Calculated properties

* Si(100)-(2×1), with one H on each dimer atom, loss peak (mostly the Si-H stretch of SiH bonded to three Si) in the infrared difference spectrum (after less before, reacting groups only, field normal to the surface, 20 cm-1 line width) of the step Si-H* + HfI4 → Si-HfI3* + HI, 1.2 nm² cell: r²SCAN+rVV10 (remark: the product may have lower forms) harmonic wavenumber 2157 cm⁻¹
* α-cristobalite SiO2(101) with a single-silanol density of 4.9 nm⁻², band of the Si-O stretch of OH bonded to Si (mixed with the motion of the slab's own bonds; the higher in wavenumber of 2 such; one mode per cell) at the reacting site after the step O-H* + Mo(NtBu)2(NMe2)2 → O-Mo(NtBu)2(NMe2)* + HNMe2, 1.6 nm² cell: r²SCAN+rVV10 (remark: such values missed their lab check in r2SCAN+rVV10; the product may have lower forms) harmonic wavenumber 952 cm⁻¹, harmonic frequency with H replaced by D 950 cm⁻¹
* beta-trisilicon tetranitride, Mg incorporated on the Si sublattice, charge 0, Cs symmetry, local vibrational mode: the 2nd highest of 6, mostly of atoms other than the defect's Mg: HSE06 at r²SCAN's lattice (remark: may lie within the host's longitudinal optical band) harmonic wavenumber 1186 cm⁻¹